Calculations on NbPtS3Se (Pm) with GFN1-xTB (tight binding) (remark: doubtful: it relaxed to a cell whose proportions differ from the given one's by over 8%) yield a density of states within about 0.4 eV of the Fermi energy of 0.646 states/eV per atom. With PBEsol, we obtain for a neutral Cd vacancy in Cd2Sn2PSb3 (C2) (32-atom cell) an average outward movement of the atoms coordinating the defect site of -0.407 Å and a largest atomic shift in the host crystal of 0.530 Å. Calculations on CrRh2Sn (I4/mmm) with PBEsol+DMFT yield a largest local d moment surviving at long times in the paramagnet of 3.517 Bohr magnetons and a largest unscreened (instantaneous) d-shell local moment of 3.751 Bohr magnetons. With PET-OMat-S (machine-learned potential), we obtain for Mn2Fe3Al4 (P-3m1) an incompressibility of 113 GPa. With r²SCAN+rVV10, we obtain for a P dopant on a Si site (PSi) (site 1 of 2) in CsSiTe3 (Cc, no. 9) (sublattice concentration 1/8) (remark: doubtful) a total spin moment per cell of 0.333 Bohr magnetons and a largest local magnetic moment (spin contribution) of 0.070 Bohr magnetons. Calculations on Ni3Ga2Al(10-10) (P-3m1, no. 164) (10.5 Å slab) with r²SCAN yield an E_vac − E_F of 4.77 eV. Calculations on LaYGa2O6 (R32, no. 155) with PBEsol yield a formation energy per atom of -2.79 eV atom⁻¹. With r²SCAN+D3(BJ)-ATM, we obtain for the (001) surface of BaH4O2Br2 (C2/c) (3.8 Å film) an EA of 1.56 eV.